Computed values

compound; symmetry; theory; result
hexagonal DyPdIn; P-62m, No. 189; DFT-r2SCAN; "In 5p orbital occupancy per atom 2.2; In 5p-band center vs. E_F (occupied states) -2.36 eV"
rhombohedral LaSc2Cu2Ga2; R-3m, No. 166; DFT-r2SCAN; "La 5d orbital occupancy per atom 2.0; La 5d-band center vs. E_F (occupied states) -2.04 eV; La 4f orbital occupancy per atom 0.2; La 4f-band center vs. E_F (occupied states) -1.28 eV; Sc 3d orbital occupancy per atom 1.9; Sc 3d-band center vs. E_F (occupied states) -1.65 eV"
monoclinic Li2Ag2MgF6; C2/m, No. 12; DFT-r2SCAN; "Ag 4d orbital occupancy per atom 9.9; VBM-referenced center of mass of the occupied Ag 4d partial DOS -0.99 eV; F 2p orbital occupancy per atom 5.8; VBM-referenced center of mass of the occupied F 2p partial DOS -3.33 eV"
tetragonal BaMg2IrGa; P4/mmm, No. 123; DFT-r2SCAN; "Ga 4p orbital occupancy per atom 2.9; Ga 4p-band center vs. E_F (occupied states) -2.31 eV"